Calculated properties

Q: What does r2SCAN give for H interstitial (H_i) near the interface, m-HfO2(001) on a-SiO2 (1.5 Å from interface 1 in a-SiO2, bonded to 1 O for q = +1 and to 1 Si for q = -1) (remark: one site in one model; the same calculation in HSE06 missed its lab check)?
A: The Fermi level above the monoclinic HfO2 VBM at which charge states +1 and -1 have equal formation energy is 3.29 eV.